rVV10 predicts that TiSSe (space group #164) has a density of states within about 0.2 eV of the Fermi level of 0.258 states/eV per atom.